Simulation summary

reaction Rh(C2H4)2Cp(g) + 1/2 CH3OH(g) → Rh(s) + CpH(g) + 2 C2H4(g) + 1/2 HCHO(g) by ωB97M(2) with measured sublimation enthalpies (remark: the same calculation in ωB97M-V missed its lab check) → heat of reaction at 298 K (ΔH) 0.95 eV
reaction TiCpCl3(g) + 7/2 SiHCl3(g) + 6 H2(g) → TiSi2(s) + 3/2 SiCl2(g) + 5/2 C2H4(g) + 21/2 HCl(g) by ωB97M(2) with measured sublimation enthalpies and rev-vdW-DF2's formation energy of the solid (remark: the same calculation in ωB97M-V missed its lab check) → heat of reaction at 298 K (ΔH) 10.70 eV